DFT results

DFT-r2SCAN gives an O atom (bonded to 2 In and 1 Ga; 2.90 Å from the defect) at interstitial H (charge -1; as a hydroxyl; nearest metals Zn at 2.4 Å, Zn at 2.5 Å, In at 2.7 Å, In at 2.9 Å and In at 3.0 Å) in amorphous oxide with a metal composition of In:Ga:Zn = 2:1:2 (remark: such values missed their lab check; a learned potential made the glass; it may ionize in a larger cell; metals trap two of the electrons, and in HSE06 such forms are almost never as stable as charge +1; includes a lasting rearrangement of the glass) a ¹⁷O quadrupole coupling C_Q (eQV_zz/h) of 6.00 MHz and an electric field gradient asymmetry parameter of 0.29.

r2SCAN+rVV10 gives an O atom (bonded to 2 H, and to 2 Hf of the surface; donating an H bond to O) of intact adsorbed H2O on clean (001) face of HfO2 in the monoclinic phase (adsorbed at a surface density of 0.95 × 10¹⁴ per cm²) (remark: the surface is metastable, as it has a lower form; at best metastable, as a reacted form is lower) a minimum O–H bond length of 0.97 angstrom, a length of the longest oxygen–hydrogen bond of 1.01 angstrom, a distance from O to the nearest surface Hf atom of 2.30 angstrom, a largest O(adsorbate)–Hf(surface) bond distance of 2.50 angstrom, a H···O distance as donor D in D–H···O of 1.68 angstrom and a z coordinate relative to the highest non-hydrogen atom of the slab without adsorbate of 0.7 angstrom.

DFT-r2SCAN predicts that gold substituting for silicon (Au_{Si}) in beta-silicon nitride (charge -3, atom: N with 2 Si at 1.67 to 1.71 Å and 1 Au at 2.05 Å, 2.1 Å from the defect) has a N Bader charge q (ground state) of -2.03 e and a Δq_Bader(N) relative to the pristine bulk of 0.28 e.

ωB97M-V/SMD//B3LYP-D4 with 12 explicit outer waters predicts that the dissociation equilibrium [Hg(C2H3N3)(H2O)5]²⁺ ⇄ H⁺ + [Hg(C2H3N3)(OH)(H2O)2]⁺ + 2 H2O in aqueous medium (ligand, in any protonation state: 1,2,4-triazole) (remark: this method missed its lab check; the method's mean absolute error on like measurements is 1.6 log units) has a pK_a at 25 °C of 3.7 and a standard Gibbs energy of reaction (ΔrG°) at 25 °C of 21.1 kJ mol⁻¹.

HSE06 + transition-state theory with a kT/h prefactor gives a Ge dangling bond (backed by two Ge and one O) near the interface of Al2O3 on Ge(001) (0.9 Å into the Ge from interface 1, the upper (001) face of Ge against Al2O3, total charge -1, reaction: Ge-H + H in a bond of the channel → bare Ge + H2) (remark: one path at one site in one model; not checked against measurements) a log10 k_−1 (k_−1 in s⁻¹, reverse step, ZPE-corrected) at 125 °C of -7.1 and a log10 k_−1 (k_−1 in s⁻¹, reverse step, ZPE-corrected) at 400 °C of 1.3.

RPBE on rescaled r2SCAN geometries predicts that a freestanding (001) thin film (t = 1.79 nm) of platinum silicide (space group Pnma) (24 atomic planes, Si termination top and bottom, bulk-truncated d12(Si–Pt) = 0.66 Å, 300 K, I ∥ [100]) (remark: not checked against measurements) has a Sharvin conductance per unit width with EF shifted by -0.2 eV of 8.64 G₀/nm, a Sharvin conductance per unit width with EF shifted by -0.1 eV of 8.41 G₀/nm, a Sharvin conductance per unit width with EF shifted by +0.1 eV of 7.91 G₀/nm and a Sharvin conductance per unit width with EF shifted by +0.2 eV of 8.43 G₀/nm.

HSE06-D3(BJ)//r2SCAN+rVV10 with a ωB97M-V cluster correction gives the etch step (*Ge)2SiCl2 + Cl2(g) → (*Ge)SiCl3 + *GeCl (Cl2 breaking the Si-Ge back bond; once the site has reacted with 1 Cl2) on Cl/Si0.5Ge0.5(100)-(2×1) at a coverage of one Cl on each dimer atom (at the silicon atom that originally has 2.03 and 2.09 Å Si-Cl bonds and 2.37 and 2.43 Å Si-Ge bonds, losing the 2.43 Å bond, 1.22 nm² per cell) (remark: r2SCAN+rVV10 missed its lab check on barriers; a lower path may exist; includes the strain of a crowded layer; one random arrangement of the alloy) an E(TS) − E(adsorbed reactants) of 0.83 eV, a ΔETS vs. isolated reactants of 0.60 eV, a reverse activation energy of 2.87 eV and an overall activation energy (maximum energy increase from any state to any subsequent state) of 0.83 eV.

HSE06 ΔSCF on r2SCAN+rVV10 geometries gives a Cl atom (in ClHSi; bonded to Si; accepting an H bond from O) of the adsorbed product of the step O-H* + O-SiHCl2* → (O)2SiHCl* + HCl (earlier: SiHCl3 binds at O-H and loses Cl as HCl) on hydroxyl-terminated α-Al2O3(0001) at a bridging OH coverage of 15.3 nm⁻² (adsorbed at a surface density of 0.73 × 10¹⁴ per cm²) (remark: not checked against measurements; the product may have lower forms) a Cl 2p3/2 binding energy shift relative to Cl bonded to Si in gas-phase SiHCl3 of -3.57 eV.

r2SCAN on r2SCAN+rVV10 geometries predicts that a surface Ge atom (bonded to H and 3 Ge; 0.7 Å below the adsorbate-free surface's top heavy atom) beside intact adsorbed SiHMe3 on pristine p(2×2)-reconstructed Ge(100) with buckled dimers (adsorbed at a surface density of 0.78 × 10¹⁴ per cm²) has a ground-state q_Bader(Ge) of 0.13 e and a Bader charge of Ge with the core hole (hole charge included) of -0.09 e.

DFT-r2SCAN gives an O atom (bonded to 2 In and 1 Ga; 3.44 Å from the defect) at an O vacancy holding one H (charge -1; as H on metal; the missing O was bonded to 3 Ga; nearest metals Ga at 2.0 Å, Ga at 2.0 Å, Ga at 2.6 Å, In at 3.2 Å and Ga at 3.3 Å) in indium gallium oxide (amorphous, 1 In per 2 Ga) (remark: not checked against measurements; a learned potential made the glass; metals trap two of the electrons, and in HSE06 such forms are almost never as stable as charge +1; without the cell's charged background, about 0.2 eV higher per unit of positive charge; with the core hole its sign may differ) an O 1s binding energy shift in the initial-state approximation, relative to the O mean in the pristine film of -0.74 eV and a defect-induced initial-state shift in the O 1s binding energy of the same atom of -0.20 eV.

r2SCAN+rVV10 gives polar orthorhombic (Pca21) ZrO2 with La on 6.25% of the cation sites and Nb on 6.25% of the cation sites (clamped to the polar phase's (001) plane at +2% biaxial strain, in its own lowest orientation, one quasi-random Zr28La2Nb2O64 cell) a unit-cell volume per cation site of 35.35 Å3 and an average in-plane stress (positive = tensile, negative = compressive) of 5.5 GPa.

DD-PBE0 on HSE06 geometries predicts that the magnesium–vacancy complex (Mg_{Zr}–V_{O}) in m-zirconium dioxide (charge -1, spin 1/2, on the O site with 3 Zr at a mean 2.09 Å, about C1 symmetry, nucleus: Zr with 6 O at 2.05 to 2.26 Å, 3.43 Å from the atom with the most spin) (remark: not checked against measurements) has a quadrupole interaction constant eQV_zz/h for zirconium-91 of -44.6 MHz.

DFT-HSE06 gives O interstitial close to the Si(001)/HfSiO4 interface (0.5 Å from interface 2 into the Si, lower (001) Si face in contact with HfSiO4, 3×Si bonds for Q = +2, 2×Si bonds for Q = -2) (remark: one site in one model; its rebonding leaves an atom further out short of a bond) a total spin magnetization in charge state -1 of 1 Bohr magnetons, a shortest bond distance from the O atom, to a neighbouring Si, charge state -1 of 1.697 angstrom, an intrinsic atomic orbital charge, O atom, q = -1 of -0.94 e and a largest atomic Hirshfeld spin population, on Si, charge state -1 of 0.22 Bohr magnetons.

RPBE//rev-vdW-DF2 gives HN(CH3)2 adsorbed on Sc/Si-terminated ScSi(010) (axes c < a < b) (remark: the same calculation in rev-vdW-DF2 missed its lab check) an energy of adsorption (negative = exothermic) of -0.52 eV and an E_form (ref. CH4(g), NH3(g), H2(g)) of 1.67 eV.

DFT-HSE06 predicts that the calcium–sulfur complex (Ca_{Al}–S_{N}) in 2H-aluminum nitride (charge +1, spin 1/2, about Cs symmetry, nucleus: Al with 4 N at 1.87 to 1.90 Å, 4.51 Å from the atom with the most spin, mean of 2 alike) has a quadrupole coupling constant CQ(²⁷Al) of -3.07 MHz, an asymmetry parameter η of 0.54, an integrated spin magnetization in the atom's Voronoi volume of 0.005 electrons, a Np↑ − Np↓ in the atom's PAW sphere of 0.004 electrons and a d-orbital spin population in the atom's PAW sphere of 0.002 electrons.

HSE06 on r2SCAN geometries gives an O atom (neighbours In at 2.06 Å (which has 6 O), In at 2.09 Å (6 O), In at 2.12 Å (6 O); 3.69 Å from the defect) at an O vacancy holding one H (charge -1; as H on metal; the missing O was bonded to 2 In and 2 Zn; nearest metals Zn at 2.1 Å, Zn at 2.2 Å, In at 2.5 Å, In at 2.5 Å and In at 3.2 Å) in indium zinc oxide (amorphous, 2 In per 1 Zn) (remark: such values missed their lab check; a learned potential made the glass; the structure isn't a minimum in HSE06; it may ionize in a larger cell; metals trap two of the electrons, and in HSE06 such forms are almost never as stable as charge +1; includes a lasting rearrangement of the glass) a ¹⁷O quadrupole coupling C_Q (eQV_zz/h) of 3.69 MHz and an electric field gradient asymmetry parameter of 0.83.

harmonic transition-state theory on rev-vdW-DF2 gives the reaction AlH(CH3)2* → Al(CH3)2* + H* on Al-terminated RuAl(100) precovered with 1.9 chd per nm² (1.61 nm² cell, chd: 1,3-cyclohexadiene) (remark: this method missed its lab check on clean surfaces' barriers; the program warned about an electronic state) a log10 of the rate constant of the forward reaction in s⁻¹ at 200 °C of 3.3, a log10 of the rate constant of the forward reaction in s⁻¹ at 300 °C of 5.1, a log10 of the rate constant of the forward reaction in s⁻¹ at 400 °C of 6.4, a log10 of the backward rate constant in site⁻¹ s⁻¹ at 300 °C and unit coverages of 10.4 and a log10 of the probability of reaction per impinging gas molecule at 300 °C, provided the layer does not block it of 0.0.

r2SCAN on r2SCAN+rVV10 geometries gives the reaction Si-O + H2 → Si-H + H-O of one molecule with one Si-O bond in a-SiOₓ (x = 1.5, Si44O66 model) (at one 1.65 Å bond picked for a low product, with the attacked Si bonded to 2 O and 2 Si, and the leaving O to 2 Si at an angle of 153° to the bond) (remark: not checked against measurements; the glass is a bond-switching model) an initial-state energy (molecule next to the bond) referenced to the free gas and the bare glass of 0.13 eV.

LAK on r2SCAN geometries predicts that InAlP2:Ge (P-4m2, [Ge] = 3.4×10²⁰ cm⁻³, 3.12% of In sites) (ordered alloy, neutral dopants in a periodic supercell, undoped r2SCAN lattice parameters, without SOC) (remark: not checked against measurements) has a computed mean energy of the minority-spin in-gap impurity band above the valence band maximum of 2.23 eV, a computed lower edge of the spin-down (minority) in-gap impurity band relative to EV of 1.98 eV, a computed top of the minority-spin in-gap impurity band relative to the VBM of 2.34 eV, a minority-spin in-gap impurity band filling of 2 %, a projection of the spin-down (minority) in-gap impurity band onto the Ge atom of 26 % and a contribution from the neighbours of Ge to the impurity band in the band gap (minority spin) of 37 %.

DD-PBE0 on HSE06 geometries gives the aluminum–calcium complex (Al_{Y}–Ca_{Y}) in cubic yttria (space group Ia-3) (charge 0, spin 1/2, on the Y site with 6 O at a mean 2.28 Å and the Y site with 6 O at a mean 2.28 Å, about C1 symmetry, nucleus: Y with 6 O at 2.24 to 2.35 Å, 5.0 Å from the atom with the most spin) (remark: a lower, rearranged state exists) an integrated spin magnetization in the atom's Voronoi volume of 0.001 electrons.

transition-state theory on RPBE//r2SCAN+rVV10 predicts that the ligand transfer F* + SiF3Cl → Cl* + SiF4, which hands Cl to a top Zn atom (originally bonded to 4 F and 1 O) on fluorinated wurtzite ZnO(10-10), with 11.9 F per nm² (1.34 nm² cell) (remark: r2SCAN+rVV10 missed its lab check on barriers; a higher saddle may lie on the way; other bonds change too; the saddle covers only a later part of the step; the saddle may be that of another motion; the surface is metastable, as it has a lower form) has a log10 of the pseudo-first-order rate constant in s⁻¹ per free site, from the gas at 1 Torr and 150 °C of -24.1, a log10 of the pseudo-first-order rate constant in s⁻¹ per free site, from the gas at 1 Torr and 250 °C of -19.7 and a log10 of the pseudo-first-order rate constant in s⁻¹ per free site, from the gas at 1 Torr and 350 °C of -16.7.

DFT-PBEsol predicts that Si on Hf's site in a stack of amorphous HfO2 between TiN(001) electrodes (3.1 Å from the electrode's outer plane at interface 1, in the amorphous HfO2, at a site bonded to 1 N + 5 O, 8.6×10¹³ per cm²) (remark: one site in one model; the defect moves or rebonds away from this site; includes a wider rearrangement of the stack; only its sign was checked against measurements) has an electron Schottky barrier shift (positive if the effective work function rises) of -0.09 eV.

harmonic transition-state theory on rev-vdW-DF2 gives the reaction Ir(cyclo[CCH2CH2CHCHCH2CH2CH])* → Ir* + cyclo[CCH2CH2CHCHCH2CH2CH]* on Ir(211) precovered with 3.7 O per nm² (1.09 nm² cell) (remark: this method missed its lab check on clean surfaces' barriers; no saddle, and the path may rise further) a log10 of the rate constant of the forward reaction in s⁻¹ at 200 °C of -14.0, a log10 of the rate constant of the forward reaction in s⁻¹ at 300 °C of -9.3, a log10 of the rate constant of the forward reaction in s⁻¹ at 400 °C of -6.1 and a log10 of the backward rate constant in site⁻¹ s⁻¹ at 300 °C and unit coverages of -0.3.

ωB97X-D3(BJ) predicts that an intermediate of the gas-phase ligand exchange Pt(acac)2 + AlI3 → Pt(acac)I + Al(acac)I2 (singlet, with both the old and the new bonds, off the path; acac: acetylacetonate) has an Al–O distance (bond formed in the reaction) of 1.88 angstrom and a bond order (Mayer) of the Al–O bond formed on going from reactants to products of 1.28.

optB88-vdW on rev-vdW-DF2 geometries gives an ordered monolayer of the phosphonic acid C6H7O3P (R-PO(OH)2 → RPO3H* + ½ H2, R = phenyl) on bare Pd(111) (3.81 molecules per nm², 2 per cell) (remark: this kind of calculation missed its lab check; r2SCAN+rVV10's magnetism here may be an artefact; such changes were mostly too negative; noisy by about 0.05 eV) a work function shift relative to the uncoated surface of -1.31 eV.

DFT-r2SCAN gives iridium at an interstitial site (Ir_{i}) in zirconium nitride (space group Fm-3m) (remark: not checked against measurements; it pushes an atom of N off its site) a dissolution energy of Ir, referenced to bulk Ir of 8.40 eV.

RPBE predicts that Ta self-diffusion along the Σ9 (114)[1-10] symmetric tilt grain boundary in bcc Ta (remark: the same calculation in r2SCAN missed its lab check; may depend on the cell's width) has a Ta vacancy formation energy of 1.36 eV and a tantalum self-interstitial formation energy of 0.96 eV.

DFT-r2SCAN gives a Ga atom (bonded to 5 O; 3.01 Å from the defect) at an O vacancy with one H 2.3 Å away (charge -1; as H on metal; the missing O was bonded to 1 In and 2 Ga; the metals nearest to the vacant site are Ga at 1.5 Å, Zn at 1.6 Å, Zn at 2.3 Å, Ga at 2.5 Å and Ga at 3.0 Å) in InGaZnO4 in the amorphous phase (remark: not checked against measurements; a learned potential made the glass; metals trap two of the electrons, and in HSE06 such forms are almost never as stable as charge +1; without the cell's charged background, about 0.2 eV higher per unit of positive charge; with the core hole its sign may differ) a Ga 1s binding energy shift in the initial-state approximation, relative to the Ga mean in the pristine film of 0.04 eV and a defect-induced initial-state shift in the Ga 1s binding energy of the same atom of -0.05 eV.

LDA on r2SCAN+rVV10 geometries predicts that a zero-bias MIM junction of FE Hf0.5Zr0.5O2(001) (Pca2_1) with Mo(110) on both sides (8 cation planes, ordered alloy, bcc Mo strained to the film, abrupt single-domain model, polarization relative to cubic fluorite, pointing from bottom to top, one extra H atom between cation planes 1 and 2 from the bottom, one per 79 Å², neutral cell) (remark: not checked against measurements) has an uncorrected formation energy of the extra H referenced to H2 at 0 K of 0.48 eV.

DFT-r2SCAN predicts that vacancy-assisted indium migration in Al1 C1 Ta2 (space group P63/mmc) (substituting for Al, as a complex with a vacant Al site) has a μ(In) at the transition state of 0 Bohr magnetons, a relaxation volume ΔV_rel at the transition state of 6.0 Å3, a shortest In–Ta separation in the transition-state geometry of 2.83 angstrom and a shortest In–Al separation in the transition-state geometry of 2.99 angstrom.

DFT-HSE06 gives N on O's site next to Zn on Ga's site in β-Ga2O3 (space group C2/m) (charge +2, spin 1, on the Ga site with 4 O at a mean 1.84 Å and the O site with 3 Ga at a mean 1.91 Å, about C1 symmetry, nucleus: Ga with 5 O at 1.89 to 2.04 Å, 2.44 Å from the atom with the most spin) (remark: the ground state is unsure) a ⁶⁹Ga nuclear quadrupole coupling eQV_zz/h of 24.1 MHz, an asymmetry parameter η of 0.25, an integrated spin magnetization in the atom's Voronoi volume of 0.018 electrons, a s-projected spin magnetization within the atom's PAW sphere of -0.001 electrons, a Np↑ − Np↓ in the atom's PAW sphere of 0.004 electrons and a d-orbital spin population in the atom's PAW sphere of 0.008 electrons.

r2SCAN-D4/SMD//B3LYP-D4 predicts that aqueous cleavage of the Ge-O bond in Ge(GeH3)2(OH)-OGeH3 (cluster model of germanium's native oxide) by H3PO4 (3 extra explicit H2O, [etchant] = 1 M, associative pathway) (remark: this method missed its lab check) has a free energy of the product complex with respect to the isolated reactants at 25 °C of -8.8 kJ mol⁻¹.